1. Mg14ZrAl in #38: DFT (PBEsol) length of lattice vector a 10.15 angstrom, b-axis length 6.146 angstrom, cell parameter along the c axis 11.16 angstrom